Simulation summary

RPBE on r²SCAN geometries run on HfO2, recoiling O atom, monoclinic baddeleyite structure, axes a < b < c, β = 99°, bonded to 4 Hf, 192-atom cell at 0 K, kicked along [1 0.58 -0.25], 31° from pointing at a bonded neighbour, on a line that passes 1.0 Å from the O atom 2.8 Å ahead, one trajectory after a recoil of 35.7 eV (remark: not checked against measurements) finished: excess potential energy ΔE_pot over the pristine lattice at the trajectory's highest-energy snapshot = 25.44 eV
RPBE on r²SCAN geometries run on Ga1 Sb1 (space group No. 216), recoiling Ga atom, 4-fold coordinated by Sb, 144 atoms in the cell, 0 K, knock-on direction ≈3° from [100] and 53° from an outward bond vector, Sb atom 4.7 Å ahead and 2.0 Å off that line, one run with recoil energy 13.1 eV (remark: not checked against measurements) finished: excess potential energy ΔE_pot over the pristine lattice at the trajectory's highest-energy snapshot = 10.02 eV